Calculated properties

| crystal | symmetry | method | net magnetization [μ_B/atom] |
|---|---|---|---|
| Ge3W4S11 | P-3 | r2SCAN+rVV10 | 0.0 |